ωB97M-V/SMD//B3LYP-D4 gives the aqueous cleavage of the In-O bond of In(OH)2(H2O)-OZn(OH)(H2O)2 (a cluster model of an oxide of In, Ga, Zn or Sn, such as IGZO or ITO) by HCl (3 further explicit waters, etchant at 1 mol/L, its parts already together, a path on which the metal first binds the new group) (remark: this method missed its lab check; the change with temperature is unreliable; the metal has fewer neighbors than in many solids, so may react far more easily than its film; the metal may hold too few waters; ωB97M-V's barriers on metals are below measured ones; forms with a further bridge, which can be much lower, were left out) a Gibbs energy of activation at 80 °C taken as the largest increase from the reactants or any preceding minimum of 29.6 kJ mol⁻¹ and a log₁₀(k$_{TST}$/s⁻¹) per bond (80 °C, [preassociated etchant] = 1 M) of 8.5. ωB97M-V/SMD//B3LYP-D4 gives the aqueous cleavage of the Si-O bond of SiF3-OGe(OH)3 (a cluster model of SiGe's oxide) by water (helped by H3PO4) (3 further explicit waters, etchant at 1 mol/L, associative path) (remark: this method missed its lab check; the change with temperature is unreliable) a Gibbs energy of activation at 80 °C taken as the largest increase from the reactants or any preceding minimum of 54.5 kJ mol⁻¹, a log10(k$_{Eyring}$/s⁻¹) per bond at 80 °C with 1 mol/L etchant of 4.8, a Gibbs energy of activation at 160 °C taken as the largest increase from the reactants or any preceding minimum of 73.9 kJ mol⁻¹ and a log10(k$_{Eyring}$/s⁻¹) per bond at 160 °C with 1 mol/L etchant of 4.0. ωB97M-V/SMD//B3LYP-D4 predicts that the silicon nitride wet-etch step in which water, aided by H$_2$SO$_4$, cleaves the Si-N bond of the model cluster Si(NHSiH$_3$)$_3$-NH$_2$ in aqueous solution (3 further explicit waters, etchant at 1 mol/L, its parts already together, associative path) (remark: this method missed its lab check; the change with temperature is unreliable; ωB97M-V's Si-N barriers are far below those from measured etch rates) has a Gibbs energy of activation at 80 °C taken as the largest increase from the reactants or any preceding minimum of 36.7 kJ mol⁻¹, a log₁₀(k$_{TST}$/s⁻¹) per bond (80 °C, [preassociated etchant] = 1 M) of 7.4, a Gibbs energy of activation at 160 °C taken as the largest increase from the reactants or any preceding minimum of 39.6 kJ mol⁻¹ and a log₁₀(k$_{TST}$/s⁻¹) per bond (160 °C, [preassociated etchant] = 1 M) of 8.2. ωB97M-V/SMD//B3LYP-D4 gives Hf–N bond cleavage in Hf(OH)$_3$-NH$_2$ (a cluster model of the oxidized hafnium nitride surface) by F⁻ in aqueous solution (3 further explicit waters, etchant at 1 mol/L, a path on which the metal first binds the new group) (remark: this method missed its lab check; the change with temperature is unreliable; the metal has fewer neighbors than in many solids, so may react far more easily than its film; the metal may hold too few waters; ωB97M-V's barriers on metals are below measured ones) a Gibbs energy of activation at 80 °C taken as the largest increase from the reactants or any preceding minimum of 46.9 kJ mol⁻¹ and a log10(k$_{Eyring}$/s⁻¹) per bond at 80 °C with 1 mol/L etchant of 5.9. ωB97M-V/SMD//B3LYP-D4 predicts that aqueous-phase scission by H$_3$PO$_4$ of the In–O linkage in the [In(OH)$_3$–OSi(OH)$_3$]⁻ cluster representing a silicate of indium (3 further explicit waters, etchant at 1 mol/L, a path on which the metal first binds the new group) (remark: this method missed its lab check; the change with temperature is unreliable; the metal has fewer neighbors than in many solids, so may react far more easily than its film; the metal may hold too few waters; ωB97M-V's barriers on metals are below measured ones; forms with a further bridge, which can be much lower, were left out) has an overall free-energy barrier ΔG‡ (80 °C, largest climb from the reactants or any earlier minimum, even an off-pathway one) of 39.7 kJ mol⁻¹, a log10(k$_{Eyring}$/s⁻¹) per bond at 80 °C with 1 mol/L etchant of 7.0, an overall free-energy barrier ΔG‡ (160 °C, largest climb from the reactants or any earlier minimum, even an off-pathway one) of 40.9 kJ mol⁻¹ and a log10(k$_{Eyring}$/s⁻¹) per bond at 160 °C with 1 mol/L etchant of 8.0. ωB97M-V/SMD//B3LYP-D4 predicts that the aqueous Si(OH)F$_2$-OSiH$_3$ + F⁻ reaction (Si–O cleavage, SiO$_2$ cluster model) (2 further explicit waters, etchant at 1 mol/L, associative path) (remark: this method missed its lab check; the change with temperature is unreliable) has a Gibbs energy of activation at 80 °C taken as the largest increase from the reactants or any preceding minimum of 76.6 kJ mol⁻¹ and a log10(k$_{Eyring}$/s⁻¹) per bond at 80 °C with 1 mol/L etchant of 1.5. ωB97M-V/SMD//B3LYP-D4 gives the oxidation of the Ge–Si bond in the SiGe cluster model Ge(GeH$_3$)(SiH$_3$)(OH)-SiH$_3$ by HO$_2$⁻ in water (3 further explicit waters, etchant at 1 mol/L, multistep oxidation) (remark: this method missed its lab check; the change with temperature is unreliable; ωB97M-V's barriers for Ge and SiGe are far above those from measured etch rates) a Gibbs energy of activation at 80 °C taken as the largest increase from the reactants or any preceding minimum of 44.8 kJ mol⁻¹ and a log10(k$_{Eyring}$/s⁻¹) per bond at 80 °C with 1 mol/L etchant of 6.2. ωB97M-V/SMD//B3LYP-D4 predicts that the aqueous oxidation of the Si-B bond of SiH2(OH)-BH3⁻ (a cluster model of boron-doped silicon) by peracetic acid (3 further explicit waters, etchant at 1 mol/L, one-step oxidation) (remark: this method missed its lab check; the change with temperature is unreliable) has a Gibbs energy of activation at 80 °C taken as the largest increase from the reactants or any preceding minimum of 116.9 kJ mol⁻¹ and a log10(k$_{Eyring}$/s⁻¹) per bond at 80 °C with 1 mol/L etchant of -4.4. ωB97M-V/SMD//B3LYP-D4 predicts that the aqueous cleavage of the Si-O bond of Si(OSiH3)2(SiH3)-OSiH3 (a cluster model of silicon's native oxide) by OH⁻ (3 further explicit waters, etchant at 1 mol/L, associative path) (remark: this method missed its lab check; the change with temperature is unreliable) has a Gibbs energy of activation at 80 °C taken as the largest increase from the reactants or any preceding minimum of 53.5 kJ mol⁻¹ and a log10(k$_{Eyring}$/s⁻¹) per bond at 80 °C with 1 mol/L etchant of 5.0. ωB97M-V/SMD//B3LYP-D4 gives the reaction of H$_3$PO$_4$ with Sc(OH)$_2$(H$_2$O)–NHSc(OH)$_2$(H$_2$O) (model compound for ScN) that cleaves the Sc–N linkage in aqueous solution (3 further explicit waters, etchant at 1 mol/L, a path on which the metal first binds the new group) (remark: this method missed its lab check; the change with temperature is unreliable; rough, as its top isn't a saddle; the metal has fewer neighbors than in many solids, so may react far more easily than its film; the metal may hold too few waters; ωB97M-V's barriers on metals are below measured ones; forms with a further bridge, which can be much lower, were left out) a Gibbs energy of activation at 80 °C taken as the largest increase from the reactants or any preceding minimum of 54.4 kJ mol⁻¹, a log10(k$_{Eyring}$/s⁻¹) per bond at 80 °C with 1 mol/L etchant of 4.8, a Gibbs energy of activation at 160 °C taken as the largest increase from the reactants or any preceding minimum of 54.7 kJ mol⁻¹ and a log10(k$_{Eyring}$/s⁻¹) per bond at 160 °C with 1 mol/L etchant of 6.4. ωB97M-V/SMD//B3LYP-D4 predicts that Ti-O bond scission in Ti(OH)$_3$-OSi(OH)$_3$ (Ti silicate cluster model) by H$_2$O$_2$ in water without O-O bond cleavage (3 further explicit waters, etchant at 1 mol/L, a path on which the metal first binds the new group) (remark: this method missed its lab check; the change with temperature is unreliable; a lower path may exist; the metal has fewer neighbors than in many solids, so may react far more easily than its film; the metal may hold too few waters; ωB97M-V's barriers on metals are below measured ones; forms with a further bridge, which can be much lower, were left out) has a Gibbs energy of activation at 80 °C taken as the largest increase from the reactants or any preceding minimum of 57.0 kJ mol⁻¹ and a log10(k$_{Eyring}$/s⁻¹) per bond at 80 °C with 1 mol/L etchant of 4.4. ωB97M-V/SMD//B3LYP-D4 gives the aqueous cleavage of the Zr-O bond of ZrF3-OZr(OH)3 (a cluster model of ZrO2) by acid hydrolysis with H3O⁺ (3 further explicit waters, etchant at 1 mol/L, hydrolysis) (remark: this method missed its lab check; the change with temperature is unreliable; the metal has fewer neighbors than in many solids, so may react far more easily than its film; the metal may hold too few waters; ωB97M-V's barriers on metals are below measured ones; forms with a further bridge, which can be much lower, were left out) a Gibbs energy of activation at 80 °C taken as the largest increase from the reactants or any preceding minimum of 51.7 kJ mol⁻¹, a log10(k$_{Eyring}$/s⁻¹) per bond at 80 °C with 1 mol/L etchant of 5.2, a Gibbs energy of activation at 160 °C taken as the largest increase from the reactants or any preceding minimum of 50.5 kJ mol⁻¹ and a log10(k$_{Eyring}$/s⁻¹) per bond at 160 °C with 1 mol/L etchant of 6.9. ωB97M-V/SMD//B3LYP-D4 predicts that the reaction of the SiGe model cluster GeH$_2$(SiH$_3$)-SiH$_3$ with HF$_2$⁻ and NH$_4$⁺ in water that breaks the Ge–Si bond (3 further explicit waters, etchant at 1 mol/L, its parts already together, direct path with no adduct) (remark: this method missed its lab check; the change with temperature is unreliable; ωB97M-V's barriers for Ge and SiGe are far above those from measured etch rates) has a Gibbs energy of activation at 80 °C taken as the largest increase from the reactants or any preceding minimum of 174.2 kJ mol⁻¹ and a log₁₀(k$_{TST}$/s⁻¹) per bond (80 °C, [preassociated etchant] = 1 M) of -12.9. ωB97M-V/SMD//B3LYP-D4 gives the aqueous reaction of the OH⁻ ion with BF$_2$-OSi(OH)$_3$ (a model cluster for borosilicate glass) that breaks the B–O bond (3 further explicit waters, etchant at 1 mol/L, associative path) (remark: this method missed its lab check; the change with temperature is unreliable; rough, as its top isn't a saddle) a Gibbs energy of activation at 80 °C taken as the largest increase from the reactants or any preceding minimum of 94.2 kJ mol⁻¹ and a log10(k$_{Eyring}$/s⁻¹) per bond at 80 °C with 1 mol/L etchant of -1.1. ωB97M-V/SMD//B3LYP-D4 predicts that the aqueous cleavage of the B-N bond of B(OH)2-NHBH2 (a cluster model of boron nitride) by OH⁻ (3 further explicit waters, etchant at 1 mol/L, associative path) (remark: this method missed its lab check; the change with temperature is unreliable) has a Gibbs energy of activation at 80 °C taken as the largest increase from the reactants or any preceding minimum of 86.3 kJ mol⁻¹ and a log10(k$_{Eyring}$/s⁻¹) per bond at 80 °C with 1 mol/L etchant of 0.1. ωB97M-V/SMD//B3LYP-D4 predicts that the aqueous cleavage of the Si-O bond of Si(OH)3-OAl(OH)3⁻ (a cluster model of a silicate of Al) by F⁻ (3 further explicit waters, etchant at 1 mol/L, associative path) (remark: this method missed its lab check; the change with temperature is unreliable; continuum solvation is poor at so high a charge; the metal has fewer neighbors than in many solids, so may react far more easily than its film; the metal may hold too few waters; forms with a further bridge, which can be much lower, were left out) has a Gibbs energy of activation at 80 °C taken as the largest increase from the reactants or any preceding minimum of 113.6 kJ mol⁻¹ and a log10(k$_{Eyring}$/s⁻¹) per bond at 80 °C with 1 mol/L etchant of -3.9.